## (2×2)-O/Ru(0001) (0.25 ML, hcp hollow), Cl atom (bonded to 3 Ru of the surface; one of 2 alike) of reacted WCl6 (split into Cl4W (on O and Ru) and 2 × Cl (on Ru)), θ = 0.99 nm⁻²
r2SCAN+rVV10 results
remark: other products may be lower
distance from Cl to the nearest surface Ru atom: 2.45 Å
length of the longest bond from chlorine to surface ruthenium: 2.55 Å
vertical position with respect to the top non-H surface atom prior to adsorption: 0.8 Å